According to r2SCAN+rVV10, Mg2PbSnSe4 in Pmm2 has a direction-averaged hole mass m$_h$ (harmonic mean) of 0.327 m0.
At the r2SCAN level, Au2HgGeS2Se2 in C2 (remark: doubtful) shows a direction-averaged hole mass m$_h$ (harmonic mean) of 0.893 m0.
According to LDA, beryllium zinc cadmium telluride (BeZn$_2$CdTe$_4$) in P-42m has a direction-averaged hole mass m$_h$ (harmonic mean) of 0.219 m0.
According to PBEsol+D3, magnesium gallium sulfide (MgGa$_2$S$_4$) in P-42m (remark: doubtful) has a direction-averaged hole mass m$_h$ (harmonic mean) of 1.000 m0.